First-principles data

## W2Mo3 (space group C2/m), +1.5% uniaxial strain along [100], other dimensions held
DFT-r2SCAN results
avg. NN distance rNN: 2.742 Å
minimum first-shell coordination distance d_min of W: 2.744 Å
longest W bond length in the first coordination shell: 2.762 Å

## SnBiSbTe4, atomically thin sheet, +3% uniaxial strain in its plane, at right angles to a shortest lattice vector, other dimensions held
DFT-PBE results
avg. NN distance rNN: 3.113 Å
distance between the outermost atomic planes: 11.06 Å
minimum first-shell coordination distance d_min of Sb: 3.032 Å
longest Sb bond length in the first coordination shell: 3.242 Å

## LiCuIn2S4 (space group I-4), on the lattice of LiCuIn2Se4
DFT-PBE results
avg. NN distance rNN: 2.513 Å
average distance from the S site to its 4 nearest neighbors: 2.572 Å

## Y2Al3BN6 (space group Cm), on the lattice of In2Al3BN6
DFT-r2SCAN results
avg. NN distance rNN: 1.812 Å
average distance from the Y site to its 4 nearest neighbors: 2.207 Å

## Ge3Si3N8 (space group Pm), +1.5% uniaxial strain along [100], other dimensions held
DFT-PBEsol results
avg. NN distance rNN: 1.778 Å
minimum first-shell coordination distance d_min of N: 1.743 Å
longest N bond length in the first coordination shell: 1.861 Å

## NaLi2Bi3S6 (space group C2/m), +3% biaxial strain in the (010) plane, other dimensions held
DFT-PBE results
avg. NN distance rNN: 2.779 Å
minimum first-shell coordination distance d_min of S: 2.692 Å
longest S bond length in the first coordination shell: 3.008 Å

## ScTaPd6 (space group P4/mmm), +4.5% uniaxial strain along [001], other dimensions held
DFT-PBEsol results
avg. NN distance rNN: 2.774 Å
minimum first-shell coordination distance d_min of Sc: 2.774 Å
longest Sc bond length in the first coordination shell: 2.897 Å

## InGa3P4 (space group Amm2), on the lattice of InGa3As4
DFT-PBE results
avg. NN distance rNN: 2.506 Å
average distance from the P site to its 4 nearest neighbors: 2.539 Å

## LiBiCl4, atomically thin sheet, +0.75% biaxial strain in its plane
DFT-PBE results
avg. NN distance rNN: 2.699 Å
distance between the outermost atomic planes: 3.108 Å
minimum first-shell coordination distance d_min of Cl: 2.645 Å

## ZrTe2, atomically thin sheet, +1.5% biaxial strain in its plane
DFT-PBE results
avg. NN distance rNN: 2.926 Å
distance between the outermost atomic planes: 3.535 Å
minimum first-shell coordination distance d_min of Zr: 2.926 Å
longest Zr bond length in the first coordination shell: 2.926 Å

## MnGeO4 (space group Cmmm), +4.5% shear strain between [001] and [010]
DFT-PBE results
avg. NN distance rNN: 1.882 Å
minimum first-shell coordination distance d_min of O: 1.872 Å
longest O bond length in the first coordination shell: 1.955 Å

## TiTaSi4 (space group F222), +2% biaxial strain in the (010) plane, other dimensions held
DFT-r2SCAN results
avg. NN distance rNN: 2.577 Å
minimum first-shell coordination distance d_min of Si: 2.546 Å
longest Si bond length in the first coordination shell: 3.289 Å

## Ge2SiN4 (space group Cc), +2.4% shear strain between [100] and [010]
DFT-PBE results
avg. NN distance rNN: 1.793 Å
minimum first-shell coordination distance d_min of Si: 1.751 Å
longest Si bond length in the first coordination shell: 1.794 Å

## Bi8Te9 (space group R-3m), +2.25% uniaxial strain along [11-20], other dimensions held
PBE+D3(BJ) results
avg. NN distance rNN: 3.103 Å
minimum first-shell coordination distance d_min of Bi: 3.058 Å
longest Bi bond length in the first coordination shell: 3.276 Å

## Ag3Zn3Sn2 (space group Pmm2), +2.25% shear strain between [010] and [001]
DFT-PBE results
avg. NN distance rNN: 2.828 Å
minimum first-shell coordination distance d_min of Ag: 2.740 Å
longest Ag bond length in the first coordination shell: 3.346 Å

## TiPtGe (space group F-43m), on the lattice of HfPtGe
DFT-PBEsol results
avg. NN distance rNN: 2.644 Å
average distance from the Ti site to its 4 nearest neighbors: 2.644 Å